HfGaAs in P4/nmm
functional: PBEsol
lowest Γ-point phonon frequency excluding acoustic modes (imaginary reported as negative): 59.03 cm-1
300 K lattice-scattering resistivity in the basal plane: 27.62 μΩ-cm
c-axis electron-phonon resistivity at room temperature: 37.79 μΩ-cm
EPC constant λ: 0.947
electron MFP at room temperature: 3.706 nm

RuPt in P4/mmm, on the lattice of FePt
functional: HISS
lowest Γ-point phonon frequency excluding acoustic modes (imaginary reported as negative): 171.2 cm-1

Sn3Te4 in R-3m
functional: LDA
lowest Γ-point phonon frequency excluding acoustic modes (imaginary reported as negative): 29.81 cm-1

aluminium niobate in I4_1md
functional: PET-MAD-S 1.6 (machine-learned potential)
lowest Γ-point phonon frequency excluding acoustic modes (imaginary reported as negative): 91.43 cm-1